vdW-DF2 run on Zr₄NbAu₃ [P4/mmm], W_Nb center, 1/4 substitution finished: density of states N(E) averaged over approximately EF ± 0.4 eV = 1.108 states/eV per atom
BLYP+D3(BJ) run on Cs2NH5 [Cm], (010) surface, 8.8 Å film (remark: doubtful) finished: computed energy gap = 3.29 eV
LDA run on SrAg₃Ga [I4mm] finished: density of states N(E) averaged over approximately EF ± 0.2 eV = 0.463 states/eV per atom
PBEsol run on TbIr₂Ge₂, (100)-oriented slab, ~8 Å thick, outermost Ir replaced by Rh finished: net magnetization = 1.18 Bohr magnetons per atom